formula, space group, case, theory, remark, result
delafossite CuLaO₂, -, neutral O monovacancy, DFT-r2SCAN, -, vacancy-induced change in total magnetic moment 0.00 μ_B
Nowotny–Juza AsLiMg, -, -, DFT-HSE06, -, computed minimum direct energy gap 2.27 eV; computed Eg (with SOC) 2.07 eV
GeK₂Te₄(100), P2₁/c, -, r2SCAN+rVV10, -, VBM depth below vacuum 4.74 eV
As₄BeCdSi₂, I-4, substitutional Cu impurity at the Cd site, "the study of a defect (r2SCAN, against HSE06's band edges)", -, mid-gap defect formation energy in the most favourable chemical-potential limit -0.22 eV
AgN₂O₆, C2/c, -, r2SCAN+rVV10, -, volume 13.6 Å³/atom
O₄SnTi, Cmmm, substitutional Co impurity at the Ti site, "r2SCAN, against HSE06's band edges", -, "donor level below the CBM 2.73 eV; EA − EV 1.47 eV; deepest defect energy level (above the VBM or below the CBM, whichever is closer) 1.47 eV"
cubic SnTe(100), -, -, DFT-r2SCAN, -, surface energy σ 0.20 J/m²
Ag3VO4, C2/c, "(11-1) surface, atoms: as cut, against: SiC", "HSE06, as a correction to r2SCAN", -, ionization potential from the HSE06 hybrid functional 5.93 eV; EA (HSE06) 3.58 eV
La₂NSb, Cmce, -, r2SCAN+rVV10, -, volume 26.8 Å³/atom
Gd3AlO, Pm-3m, -, DFT-HSE06, -, computed band gap 0.00 eV
Cl₆LiRb₂Tl, Fm-3m, -, r2SCAN+rVV10, -, magnetic moment per atom 0.00 μB per atom
WZn3, Pm-3m, -, DFT-r2SCAN, -, magnetic moment per atom 0.00 μB per atom
Zn2GeSe4, I-42m, -, r2SCAN+rVV10, -, volume 24.0 Å³/atom
CGe₁₆Zr₄₈, P2, no spin, DFT-r2SCAN, -, volume 20.9 Å³/atom
ordered Zr₀.₅Ti₀.₅Co₂(311), F-43m, -, DFT-r2SCAN, -, surface energy σ 2.43 J/m²
Ag16Hg7TiSn8Se32, Cm, -, DFT-HSE06, -, computed band gap 0.46 eV
B₂CoFe₂(201), P4/mbm, -, RPBE, "on (201), S next to Co and Fe, H to Fe", DFT-RPBE H₂S dissociation barrier starting from the gas-phase molecule 0.07 eV
MgFe47Ge16, I4/mmm, -, DFT-r2SCAN, -, volume 12.4 Å³/atom
InTe₂, P-3m1, -, DFT-r2SCAN, -, magnetic moment per atom 0.00 μB per atom
CrGe₂, P6₂22, -, DFT-PBEsol, -, B0 162 GPa
Al₇La₂, C2/m, -, DFT-r2SCAN, -, shear modulus G 54 GPa; elastic modulus (E) 129 GPa
Ag2MgGeSe4, I-4, interstitial Se, "r2SCAN+rVV10, against HSE06's band edges", -, "donor level below the CBM 1.23 eV; deepest defect energy level (above the VBM or below the CBM, whichever is closer) 0.35 eV"
Ga₂O₄V, P4₁22, -, DFT-HSE06, -, computed band gap 1.20 eV
B₂CeRh₃(10-10), P6/mmm, -, DFT-r2SCAN, -, surface energy σ 2.08 J/m²